DFT results

FeIr5 (space group Cmmm), (131) surface by r²SCAN+rVV10 => E_surf 2.86 J m⁻²
Zr₂NiP(012) surface (space group #11), spin-restricted by r2SCAN => E_surf 1.69 J m⁻²
silicon dioxide(201̄) surface (space group #12) by r2SCAN (remark: may be polar) => E_surf 1.77 J m⁻²; vs measured: SiO2 (amorphous, fused silica): mean surface energy 0.3 J/m² (approximate, solid-vapour)
Cd₄TeSe₃(010) surface (space group #25) by r²SCAN+rVV10 => E_surf 0.43 J m⁻²
Co₉Si₄B₂(101) surface (space group #121) by r2SCAN => E_surf 2.41 J m⁻²
CdSb₂(321) surface (space group #98) by r2SCAN (remark: may be polar) => E_surf 0.43 J m⁻²
GaAl₂As₃(133̄) surface (space group #9) by r2SCAN => E_surf 0.82 J m⁻²
Sr₂BeO₃(130) surface (space group #15) by r2SCAN => E_surf 0.74 J m⁻²
TbMn₂Ge₂(103) surface (space group #139) by r2SCAN => E_surf 1.04 J m⁻²
CsLiSO₃·2H₂O(201̄) surface (space group #8) by r²SCAN+rVV10 => E_surf 0.44 J m⁻²
TaVO5 (space group Pnma), (100) surface by r2SCAN => E_surf 0.54 J m⁻²
Hf₃Co₄Ge₂Si₂(011) surface (space group #71) by r2SCAN => E_surf 2.10 J m⁻²
PrPd₂Si(110) surface (space group #62) by r2SCAN => E_surf 1.23 J m⁻²
HfZrO4 (space group P-1), (11-1) surface by r²SCAN+rVV10 => E_surf 1.64 J m⁻²
Ca₅MnO₆(511̄) surface (space group #12) by r2SCAN => E_surf 0.75 J m⁻²
ZrCrMn(010) surface (space group #6) by r2SCAN => E_surf 1.95 J m⁻²
CaPt₂In₇(116) surface (space group #139) by r²SCAN+rVV10 => E_surf 1.00 J m⁻²
V8MoCr2 (space group C2/m), (20-1) surface by r2SCAN => E_surf 2.71 J m⁻²
Ti₂Si(112) surface (space group #140) by r2SCAN => E_surf 2.36 J m⁻²
Mg2RhCu3 (space group R-3m), (11-26) surface by r2SCAN => E_surf 1.54 J m⁻²
Pd3Au2Bi (space group P-3m1), (11-20) surface by r2SCAN => E_surf 0.91 J m⁻²
HgZnS2 (space group R3m), (01-15) surface by r2SCAN (remark: may be polar) => E_surf 0.43 J m⁻²
Ti₅Fe₃(001) surface (space group #71) by r2SCAN => E_surf 2.11 J m⁻²
NaAlTe₂(110) surface (space group #140) by r²SCAN+rVV10 (remark: may be polar) => E_surf 0.79 J m⁻²
FeSi-type RuSi (space group P213), (321) surface by r2SCAN (remark: may be polar) => E_surf 2.54 J m⁻²
SrAu₃Ga₄(111) surface (space group #123) by r2SCAN => E_surf 0.79 J m⁻²
Mg2Si5N8 (space group Cc), (111) surface by r2SCAN (remark: may be polar) => E_surf 2.30 J m⁻²
HfMoO₄(100) surface (space group #65) by r2SCAN => E_surf 1.20 J m⁻²
Mg₂Au₃Ga(112̄0) surface (space group #164) by r2SCAN => E_surf 0.78 J m⁻²
BaMg₂S₃(011) surface (space group #71) by r2SCAN => E_surf 0.56 J m⁻²
AsSe2 (space group C2), (20-3) surface by r2SCAN => E_surf 0.35 J m⁻²
HfSnO₄(010) surface (space group #13) by r2SCAN => E_surf 1.47 J m⁻²